Computed values

When Se2S in C2 (+2.4% biaxial (010) strain at constant perpendicular cell length) is calculated with r2SCAN+D3(BJ), the mean nearest-neighbour distance is 2.235 Å, the minimum distance from Se to its nearest neighbors is 2.235 Å and the longest Se–X distance (X = first-shell neighbor) is 2.393 Å.

We ran HSE06+D3 on HfSeH2 in R-3m (-3% biaxial strain in the (0001) plane, other dimensions held) and found that its mean nearest-neighbour distance is 2.146 Å, its minimum distance from Se to its nearest neighbors is 2.610 Å and its longest Se–X distance (X = first-shell neighbor) is 2.823 Å.

When Ti2O in P42/mnm (on the lattice of Zr2O) is calculated with r²SCAN, the mean nearest-neighbour distance is 2.111 Å and the mean distance d_avg of the 3 nearest atoms from the Ti site is 2.287 Å.

When HfCoNiSi3 in R3m (+1% biaxial (0001) strain at constant perpendicular cell length) is calculated with r²SCAN, the mean nearest-neighbour distance is 2.360 Å, the minimum distance from Co to its nearest neighbors is 2.346 Å and the longest Co–X distance (X = first-shell neighbor) is 2.559 Å.